Calculated properties

We ran r2SCAN on FeRu2Sn3 in Imma and found that its electronic density of states near the Fermi level (within about 0.4 eV) is 0.466 states/eV per atom, its spin polarization P close to the Fermi level is -26.29 % and its largest single-site spin moment (m_max) is 2.849 μ_B.
We ran r2SCAN+D3(BJ) on the (110) surface of BaSr3S4 in P4/mmm (9.1 Å film) and found that its conduction band minimum below the vacuum level is 1.7 eV.
We ran HSE06 on ScWN3 in P21/m and found that its calculated energy gap is 2.6 eV.
We ran SOGGA on KInCl3 in R-3 and found that its bulk elastic modulus is 19 GPa.
When ScAgGe in P-62m is calculated with r2SCAN, the cell volume per atom is 18 Å3/atom.
When a neutral vacancy on the Ga sublattice (next to 6 Ga, 3 Hf and 3 V) in HfV3Ga2N2 in P3m1 (32-atom supercell, elemental reference states) is calculated with r2SCAN, the defect formation enthalpy ΔHf is 2.6 eV.
We ran WC on Cs4MgAsP in R3m and found that its hole effective mass mh* harmonically averaged over directions is 1.412 mₑ and its mixing energy relative to Cs4MgAs2 and Cs4MgP2 in the R-3m structure is 0.816 meV atom⁻¹.
When a neutral Ta vacancy (site 2 of 2) in PtSnTa2Se8 in P3m1 (36-atom cell, from the pure elements) is calculated with OFR2 (remark: doubtful: it includes the strain energy of another functional's geometry), the defect formation enthalpy ΔHf is 2.9 eV.
When a neutral Cl self-interstitial in NaMoCl6 in R-3 (32-atom supercell, elemental reference states) is calculated with PBEsol, the defect formation enthalpy ΔHf is 0.5 eV.
We ran PBEsol on Sn incorporated on the Al sublattice in orthorhombic GdAlO3 (1/8 substitution) and found that its cell length a is 5.376 Å, its lattice parameter b is 7.510 Å, its lattice parameter c is 5.284 Å, its average distance from the impurity site to the 6 nearest atoms is 2.023 Å and its volume change per atom is 3.465 %.
We ran r2SCAN+D3(BJ)-ATM on Li2NbO3 in C2/m and found that its cell volume per atom is 9 Å3/atom.
When the CrSi (110) surface in P4/nmm (d_slab = 10.6 Å) is calculated with SCAN+rVV10, the E_vac − EF is 4.7 eV. When CrSi (P213) is measured, the work function is 3.47 eV (298 K).
We ran SCAN on MgAl2Se2S2 in C2 and found that its CBM effective mass is 0.25 mₑ.
When the A15 Fe (001) surface in Pm-3n (d_slab = 5.0 Å) is calculated with CHGNet 0.3.0 (machine-learned potential), the surface energy is 1.7 J m⁻². When Fe (bcc, Im-3m) is measured, the mean surface energy is 2.1 J/m².
When CdHfO3 in R-3 is calculated with PBEsol, the ΔHf is -2.6 eV atom⁻¹.
We ran LDA on the Cd3S2Te (010) surface in Imm2 (d_slab = 19.3 Å) and found that its conduction band minimum below the vacuum level is 4.9 eV.
We ran PBEsol on CsYLuBr7 in Amm2 (remark: doubtful) and found that its hole effective mass mh* harmonically averaged over directions is 0.745 mₑ.
We ran PBEsol on a neutral Rh antisite on the Al site (next to 10 Al and 1 Ru) in RuRhAl12 in Amm2 (28-atom host supercell) and found that its electronic density of states near the Fermi level (within about 0.4 eV) is 0.297 states/eV per atom.
We ran HSE06 on Mn incorporated on the Ti sublattice in Ti2Rh in I4/mmm (1/18 substitution) (remark: doubtful) and found that its total magnetization of the cell is 2.615 μ_B.
When the YCo4Sn2Ge4 (001) surface in I-42m (d_slab = 4.2 Å) is calculated with r2SCAN, the E_vac − EF is 4.9 eV.
When the Sc3Pt2Ag3 (10-10) surface in P-62m (d_slab = 18.8 Å) is calculated with SG4 (remark: doubtful: it includes the strain energy of another functional's geometry), the surface energy is 1.9 J m⁻².
We ran r2SCAN on the Pt8Al (100) surface in I4/mmm (d_slab = 8.3 Å) and found that its calculated energy gap is 0.0 eV.
When NbNi2Al in P4/mmm is calculated with r2SCAN, the electronic density of states near the Fermi level (within about 0.2 eV) is 0.674 states/eV per atom and the mean Fermi velocity ⟨vF⟩ is 4.305 10⁵ m/s.
When CdAl4Sb4Se in Cm is calculated with B1WC, the strong optical absorption onset E_onset at 10 μm⁻¹ is 2.836 eV, the reflectance at 589 nm is 32.13 %, the optical constant n at 589 nm is 3.613, the k at 589 nm is 0.115, the optical constant n at 193 nm is 1.192 and the k at 193 nm is 2.557.